Simulation summary

When CuAgHPS₄ (P1, triclinic) is calculated with HSE12s (remark: doubtful: it includes the strain energy of another functional's geometry), the ΔH_mix relative to Ag₂HPS₄ (P1) and Cu₂HPS₄ (P1) is -1.145 meV/atom.